With r2SCAN+rVV10, we obtain for the etch step F2(g) → F (on its neighbour Si) + F (on the site's own Si), with the surface's Si-Si and Si-Si (the named bond) parted, and Si-Cl formed (the first reaction of F2 near the Si-Si back bond of (*Si)2SiCl2; once the site has reacted with 1 Cl2) on Si(111), with one Cl on each top Si atom (1.15 nm² cell) (remark: a structure isn't fully relaxed; an adsorbed atom starts beneath the surface; includes the strain of a crowded layer) a F-F distance at the transition state, a bond that the reaction breaks of 1.48 angstrom and an ω<sub>imag</sub> at the TS, lower bound on its absolute value of 165 cm-1.